Simulation summary

a-InGaZnO4 at a low density of 4.75 g/cm³, O atom (bonded to 1 In, 1 Ga and 1 Zn at 1.85 to 2.12 Å), quenched structure 1, no defects; LAK on r²SCAN geometries (remark: such values missed their lab check; a learned potential made the glass); nuclear quadrupole coupling constant C_Q of ¹⁷O: 3.43 MHz
amorphous SiO2 with 4.1 OH/nm², reaction [C4H12NSi]* + Mo(cht)(CO)3 → [C4H12NSi]Mo(cht)(CO)2* + CO (Mo(cht)(CO)3 = tricarbonyl(cycloheptatriene)molybdenum) at a full inhibitor layer of bis(dimethylamino)dimethylsilane (bound by SiMe2(NMe2)2 + H* → SiC4H12N* + C2H7N; 2.1 per nm²), less one molecule per cell,, 1.45 nm² of surface per supercell; r²SCAN+rVV10 (remark: not checked against measurements; one patch of a glass that a learned potential made; the reference layer relaxed to a lower form; the slab has a lower form); energy change of reaction from isolated reactants to adsorbed products: 0.67 eV; ΔE_rxn (separated reactants → separated products): 0.87 eV